First-principles data

Q: What does DFT-r2SCAN give for Ta3Ni7Sb2 (space group P-4m2)?
A: The net magnetization is 0.00 Bohr magnetons per atom.

Q: What does DFT-r2SCAN give for BeGe20Si10N40 (space group Pm)?
A: The shear modulus of elasticity is 103 GPa and the E is 266 GPa.

Task: estimate the DFT-PBEsol result for Ca3Ag8BeV16O48 (space group P1).
Answer: enthalpy of formation -2.10 eV atom⁻¹

Task: estimate the r²SCAN+rVV10 result for Sm4(HO2)(SeO3)4(OH)3·4H2O (space group P1).
Answer: incompressibility 54 GPa

Q: What does DFT-HSE06 give for AlCu2LiMgTe4 (space group Pnma)?
A: The calculated direct band gap is 2.03 eV.

Q: What does r²SCAN+rVV10 give for GeO6Pa2 (space group P-1)?
A: The calculated density is 8.30 g/cm³, the E_compound − E_competing phases is 94 meV atom⁻¹ and the E_coh is 7.12 eV atom⁻¹.

Task: estimate the r²SCAN+rVV10 result for the (010) facet of CuGaSTe (space group Cc).
Answer: surface formation energy 0.53 J m⁻²

Task: estimate the DFT-PBEsol result for LiN4TiV2 (space group Cmmm).
Answer: average volume per atom 8.4 Å^3/atom

Task: estimate the DFT-r2SCAN result for a neutral nitrogen vacancy in BaHf4N6 (space group Cmmm) (N-rich).
Answer: energy of formation 4.01 eV

Task: estimate the DFT-r2SCAN result for Ge2HgLi4O7 (space group Cc).
Answer: calculated density 5.04 g/cm³, E_compound − E_competing phases 29 meV atom⁻¹ and E_coh 4.32 eV atom⁻¹

Task: estimate the r²SCAN+rVV10 result for antifluorite Rb2Te (space group Fm-3m).
Answer: calculated density 3.24 g/cm³, E_compound − E_competing phases 7 meV atom⁻¹ and E_coh 2.57 eV atom⁻¹
Measurements on Rb2Te (phase not stated) find a density of 3.62 g/cm³ (pycnometric).

Q: What does DFT-r2SCAN give for LaPd6Sn (space group P4/mmm)?
A: The net magnetization is 0.00 Bohr magnetons per atom.